First-principles data

With HSE06+D3(BJ), we obtain for a Vac_Te× center in ordered Zr0.5Ti0.5Se1.5Te0.5 (space group P3m1, #156) (54-atom host supercell, chemical potentials taken from the elemental phases) (remark: doubtful: it includes the strain energy of another functional's geometry) an E_form of 2.64 eV.
With rev-vdW-DF2, we obtain for a Vac_Se× center (site 7 of 8) in PtSe8SnTa2 (space group P3m1, #156) (36-atom host supercell, chemical potentials taken from the elemental phases) an E_form of 2.64 eV.
With DFT (r2SCAN), we obtain for a Vac_Au× center in AuRh2Sc5 (space group Fmmm, #69) (32-atom host supercell, chemical potentials taken from the elemental phases) an E_form of 2.94 eV.
Calculations on a Vac_Hg× center in CaHg2 (space group P6/mmm, #191) (Hg-rich case, periodic cell with 36 atoms) with DFT (r2SCAN) yield an E_form of 1.18 eV.